Computed values

Crystal; Space group; Method; Result
BaMn2O4; P21/m; r2SCAN+U; "closest Mn–O contact distance 1.90 angstrom; closest Ba–O contact distance 2.56 angstrom"
Sc3Hf; Imm2; r2SCAN; "shear modulus of elasticity 42.2 GPa; Young's modulus 105 GPa; transverse contraction ratio 0.24; ρ_calc 5.43 g/cm3; B 67.6 GPa; Ranganathan–Ostoja-Starzewski anisotropy index 0.02"
C15H14Br2O4; P-1; r2SCAN+rVV10; electron effective mass along the b axis 6.0 m0
YNiIr2B2; Cmmm; r2SCAN; "average Bader volume per Y atom 13.2 Å³; average Bader volume per Ni atom 11.1 Å³; average Bader volume per Ir atom 17.7 Å³; average Bader volume per B atom 7.8 Å³"
Pr3Os2O10; C2/m; r2SCAN; net moment of the non-4f electrons 0.00 μB per formula unit
Ni8P; I4/mmm; r2SCAN; "volume dependence of the magnetic moment, ∂ln m/∂ln V 1.58; B 219 GPa"
Sr2Ni5Ga4; Fmmm; r2SCAN; "N_4d(EF) of Sr in states/(eV·Sr atom) 0.29; N_3d(EF) of Ni in states/(eV·Ni atom) 0.57; N_4s(EF) of Ga in states/(eV·Ga atom) 0.050; N_4p(EF) of Ga in states/(eV·Ga atom) 0.42"
Eu2Sn2O7; Fd-3m; HSE06; calculated smallest direct gap 3.05 eV
MgFe5; F-43m; r2SCAN; heat of formation 0.19 eV atom⁻¹
SrMgAg2Al2; P-3m1; r2SCAN; "volume-normalized absorption cross section of a small nanosphere in water (400–700 nm) 16 μm²/μm³; volume-normalized absorption cross section of a small nanosphere in water (700–1350 nm) 4.2 μm²/μm³"
MgPtAg2; P4/mmm; r2SCAN; "interband contribution to ε2 at 3 eV 9.6; interband contribution to ε2 at 5 eV 4.4"
La3MoO7; Pmn21; r2SCAN+U; me* 5.20 m0